Calculated properties

the ordered Cs0.5Rb0.5SbS2 (100) surface (No. 5) (7.9 Å film) was studied in DFT-PBEsol, where its electron affinity equals 2.19 eV.